When Pb4SSe3 in C2/m is calculated with DFT-HSE06, the calculated band gap is 0.8 eV.